We ran a mean-field microkinetic model on rev-vdW-DF2 (worse than guessing on published processes) on thermal ALD of Mo on Mo(111) from Mo(CH2CHCH2)Cp(CO)2, then O3 (doses: 10 Pa for 2 s then 100 Pa for 10 s, with 5 s purges) (remark: this model missed its lab check; the growth of metal is probably false, as such processes give oxides; the precursor already loosens a ligand as it lands; the model has no sink for the precursor's carbon, so any that stays limits growth; saturation is unsure, as dense layers rebuild the surface; by-products leave only because the model's crowding weakens their binding; self-limited growth) and found that its net Mo growth per cycle (300 °C) is 2.8 atoms/nm² and its net Mo growth per cycle (400 °C) is 2.9 atoms/nm².
When thermal atomic layer deposition of MoSi₂ on the Si-terminated (112) surface of tetragonal MoSi₂ using alternating Mo(N(CH₃)₂)4 and SiH₃Cl pulses, Mo(N(CH₃)₂)4 first (doses: 10 Pa for 2 s then 100 Pa for 10 s, with 5 s purges) is calculated with a mean-field microkinetic model on optB88-vdW//rev-vdW-DF2 (worse than guessing on published processes) (remark: this model missed its lab check; growth from the precursor alone may be false; the model has no sink for the precursor's carbon, so any that stays limits growth; unlimited, CVD-like growth from an endless supply of gas, off the film's composition, with solid Mo2C favoured), the net Mo growth per cycle (400 °C) is 6000 atoms/nm² and the net Si growth per cycle (400 °C) is 6.1 atoms/nm².
We ran a mean-field microkinetic model on rev-vdW-DF2 (worse than guessing on published processes) on thermally activated atomic layer deposition of Mo₅Si₃ on the Si termination of Mo₅Si₃(110) by alternating exposure to Mo[N(CH₃)₂]4 and then Si₃H₈ (doses: 10 Pa for 2 s then 100 Pa for 10 s, with 5 s purges) (remark: this model missed its lab check; growth from the precursor alone may be false; the model has no sink for the precursor's carbon, so any that stays limits growth; saturation is unsure, as dense layers rebuild the surface; unlimited, CVD-like growth from an endless supply of gas, off the film's composition, with solid C favoured; the precursor alone deposits more if its residues can form a compound; not yet steady) and found that its net Mo growth per cycle (200 °C) is 0.23 atoms/nm² and its net Si growth per cycle (200 °C) is 0.47 atoms/nm².